Calculated properties

three-coordinated Si defect (2 × Si, 1 × O neighbors) near the interface of Si(001) with a SiO2/HfO2 stack, SiO2 next to the Si, 0.6 Å into the Si from interface 1, the upper (001) face of Si against SiO2, total charge -1, reaction: Si-H + H in a bond of the channel → bare Si + H2 / r2SCAN meta-GGA (remark: one path at one site in one model; the bonds that change differ from those named; an end point may not be fully relaxed; the same calculation in HSE06 missed its lab check) / energy of the initial state relative to the neutral dangling bond alone, H2 in the gas and an electron at the conduction edge of Si: 1.16 eV / energy of the final state relative to the neutral dangling bond alone, H2 in the gas and an electron at the conduction edge of Si: 0.02 eV
Si4O5N2 on Si(001), Si dangling bond (backed by three Si, a model of the Pb1 centre) near the interface, 1.0 Å into the Si from interface 2, total charge -1, reaction: Si-H + H in a bond of the channel → bare Si + H2 / HSE06 hybrid DFT (remark: one path at one site in one model; the bonds that change differ from those named; this method missed its lab check) / energy of the initial state relative to the neutral dangling bond alone, H2 in the gas and an electron at the conduction edge of Si: -0.43 eV / energy of the transition state relative to the neutral dangling bond alone, H2 in the gas and an electron at the conduction edge of Si: 0.98 eV / energy of the final state relative to the neutral dangling bond alone, H2 in the gas and an electron at the conduction edge of Si: 0.47 eV